First-principles data

* Pt2SnS6 (P-3m1), temperature: 300: Boltzmann equation in r2SCAN+rVV10 average lattice thermal conductivity at room temperature (r2SCAN+rVV10) 45.6 W/(m K), smallest eigenvalue of the κL tensor at room temperature (r2SCAN-BTE) 0.96 W/(m K), anisotropy factor κ_lat(max)/κ_lat(min) at room temperature from the BTE with the r2SCAN meta-GGA 70.85, average frequency-normalised phonon linewidth at room temperature (Boltzmann transport, r2SCAN) 0.80 %, coherence fraction κC/(κP + κC) at room temperature from r2SCAN BTE calculations 0.23 %